Computed values

In2NP (space group #156) / r2SCAN / average DOS within approximately ±0.2 eV of the Fermi level 0.092 states/eV per atom
GaIn5Te2Se4 (space group #8), sheet, 2 ML / PBE+D3(BJ) / average nearest-neighbor distance 2.665 angstrom / geometric thickness (center to center of the outermost atoms) 14.00 angstrom / average layer spacing d_avg 8.395 angstrom
LiH2N (space group #70) / PBEsol / mass density 1.235 g cm⁻³ / average nearest-neighbor distance 1.286 angstrom / a-axis lattice constant 6.680 angstrom / lattice constant b 7.081 angstrom / average bond length from Li to its 10 closest atoms 2.261 angstrom [expt.: LiH2N (I-4): density 1.18 g/cm³ (given as specific gravity)]
InGaZnO4 (space group Imma), neutral In-on-Ga antisite, 28-atom cell, from the pure elements / PBEsol / defect formation enthalpy ΔHf 1.01 eV